Computed values

According to ωB97M-V//ωB97X-D3(BJ), the gas-phase protolysis Al(CH$_3$CH(CH$_3$)O)(CH$_3$)$_2$ + CH$_3$SH → Al(CH$_3$S)(CH$_3$)$_2$ + CH$_3$CH(CH$_3$)OH has an enthalpy of reaction at 298 K of 35.3 kJ/mol, a reaction free energy ΔG at 100 °C and 1 bar of 34.4 kJ/mol, a reaction free energy ΔG at 200 °C and 1 bar of 33.7 kJ/mol, a reaction free energy ΔG at 300 °C and 1 bar of 33.0 kJ/mol and a reaction free energy ΔG at 400 °C and 1 bar of 32.2 kJ/mol.
At the r²SCAN+rVV10 level, the reaction OH(surface) + HBr(g) → Br(surface) + H2O(g) on restructured amorphous Al$_2$O$_3$ bearing OH groups, of which 1.8 per nm² have been replaced with bromine (1.11 nm² supercell) (remark: not checked against measurements; a rebuilt layer, which a real surface needn't reach; one patch of a glass that a learned potential made) shows an incremental reaction energy, averaged from 0.9 per nm² up to this coverage of -0.03 eV.
At the rev-vdW-DF2 level, HCOO on Rh(111) precovered with C5HF6O2 (hfac) at 1.3 per nm² (1.57 nm² cell, hfac: hexafluoroacetylacetonate) shows a q$_{Bader}$(ads) of -0.45 e, a change in surface work function after adsorption of -0.15 eV and a highest harmonic wavenumber of the adsorbate of 2963 cm-1.
At the binary-encounter-Bethe (BEB) theory on G0W0 levels//ωB97X-D3(BJ) level, gaseous B(OH)2 (name: dihydroxoboron) (remark: not checked against measurements) shows a total electron-impact ionization cross section Q$_{ion}$(10 eV) of 0.125 Å², a total electron-impact ionization cross section Q$_{ion}$(12 eV) of 0.302 Å², a total electron-impact ionization cross section Q$_{ion}$(15 eV) of 0.657 Å², a total electron-impact ionization cross section Q$_{ion}$(20 eV) of 1.72 Å², a total electron-impact ionization cross section Q$_{ion}$(30 eV) of 3.47 Å² and a total electron-impact ionization cross section Q$_{ion}$(50 eV) of 5.13 Å².
According to HSE06 hybrid DFT, near-interface As vacancy in Al$_2$O$_3$/In$_{0.5}$Ga$_{0.5}$As(110) (3.1 Å into the In0.5Ga0.5As from interface 1, the upper (110) face of In0.5Ga0.5As against Al2O3, at a site bonded to 2 Ga + 2 In, Fermi level at the VBM of In0.5Ga0.5As, against grey As) (remark: one site in one model; includes a wider rearrangement of the stack; not converged with the cell's size; not checked against measurements) has a formation energy of the defect with charge q = -1 of 2.31 eV, a formation energy of the defect with charge q = -2 of 3.42 eV and a formation energy of the defect with charge q = -3 of 4.42 eV.
According to r²SCAN on HSE06 geometries, N on O's site next to interstitial Li in alpha-quartz SiO2 [P3221] (charge +1, spin 1/2, about C1 symmetry, nucleus: Si with 3 O at 1.59 to 1.64 Å, 1 N at 1.72 Å and 1 Li at 2.58 Å, 1.72 Å from the atom with the most spin) (remark: the isotropic part lacks core polarization) has a Si-29 contact hyperfine constant of 37.9 MHz and a silicon-29 dipolar hyperfine coupling constant (A∥ − A$_{iso}$)/2 of -0.57 MHz.
According to rev-vdW-DF2, an ordered monolayer of the amine C12H27N (R-NH2 → RNH2*, R = dodecyl) on clean Ag(111) (areal density 3.97 nm⁻², 2-molecule supercell) has a tail gauche bond count of 0 per cell, an average number of bonds to the surface of 1 per molecule and a mean bond length between adsorbate N and surface Ag of 2.48 Å.
At the RPBE//rev-vdW-DF2 level, CH3O adsorbed on Mo(321) precovered with 3.0 (CH3)3CN per nm² (1.67 nm² cell) (remark: the same calculation in rev-vdW-DF2 missed its lab check on clean surfaces; the layer has a lower arrangement that the search missed; the search may have missed a lower arrangement of the layer) shows a formation energy taking CH$_4$(g), H$_2$O(g) and H$_2$(g) as reference states of 0.44 eV.
According to r2SCAN meta-GGA, an In atom (with a share of the trapped electrons; neighbours O at 2.13, 2.18, 2.22, 2.25 and 2.62 Å; nearest metal Zn at 2.74 Å; 1.96 Å from the defect) at an O vacancy (charge 0; the missing O was bonded to 3 In and 1 Zn; nearest metals Zn at 1.6 Å, In at 2.0 Å, In at 2.0 Å, In at 2.9 Å and In at 3.1 Å) in amorphous In-Zn oxide (In:Zn = 1:1) (remark: not checked against measurements; a learned potential made the glass; with the core hole its sign may differ) has an initial-state indium 1s core-electron binding energy minus its mean value in the film without defects of 0.44 eV and an In 1s BE shift (initial state only, same atom, defective minus pristine) of 0.34 eV.
At the PBEsol on r²SCAN geometries level, Be migration by the vacancy mechanism in TiAlN2 [I41/amd] (an ordered alloy, on N's site, paired with a vacancy of N) (remark: not checked against measurements; activation energies built on it missed their lab check) shows an E$_m$ along [010] of 2.10 eV, an upper-bound activation energy for migration in three dimensions of 2.13 eV and a highest saddle-point energy for solute jumps, relative to the most stable solute–vacancy pair of 1.38 eV.
At the HSE06 hybrid DFT level, a germanium vacancy (V_Ge) in the vicinity of the Ge(001)-SiO$_2$ interface (4.9 Å on the Ge side of interface 1, site bonded to 4 Ge atoms) (remark: one site in one model; this method missed its lab check) shows an isotropic Ge-73 hyperfine coupling constant of the atom with the largest spin density, charge state +1 of -141.3 MHz.
At the RPBE level, a 3-atom Sb cluster on W(110), with half a layer of O in threefold hollows (2×1) (lowest form found, unreacted with the surface) (remark: the same calculation in r2SCAN+rVV10 missed its lab check; a much lower form may have been missed) shows an average adatom–adatom binding energy per atom of the cluster, isolated-adatom reference (positive = attractive) of -0.05 eV, an adatom detachment energy (one atom, final state an isolated adatom) of -0.06 eV and an E$_b$/n relative to isolated gas-phase atoms (positive = bound) of 2.61 eV.